Simulation summary

r2SCAN+rVV10 run on Hf(NMe2)4 adsorbed on bare GaAs(110), not dissociated, surface concentration 0.74E14 cm-2 finished: shortest bond from adsorbate Hf to surface As = 2.86 Å, shortest bond from adsorbate N to surface Ga = 2.07 Å, largest change in Hf-N bond length on adsorption = 0.181 Å, largest change in C-N bond length on adsorption = 0.028 Å, largest change in C-H bond length on adsorption = -0.010 Å